DFT results

DFT-PBE predicts that a neutral native F interstitial in ordered Ca0.5Sr0.5F2 (space group R-3m, no. 166) (24-site supercell) has a net spin moment of the cell of 1 μB and a largest spin moment on one atom of 0.420 μB.